First-principles data

## β-Ga2O3 (C2/m), Ir on Ga's site, octahedral Ga site, neutral, 1e20 defects/cm³
HSE06 (partly with r2SCAN force constants) + T-matrix and Boltzmann transport results
remark: the same calculation in r2SCAN missed its lab check
avg. phonon-defect relaxation rate 1/τ_def (f = 1.5 THz): 1.8 ns⁻¹
avg. phonon-defect relaxation rate 1/τ_def (f = 2 THz): 5.8 ns⁻¹
avg. phonon-defect relaxation rate 1/τ_def (f = 3 THz): 17 ns⁻¹
avg. phonon-defect relaxation rate 1/τ_def (f = 4 THz): 29 ns⁻¹
avg. phonon-defect relaxation rate 1/τ_def (f = 6 THz): 31 ns⁻¹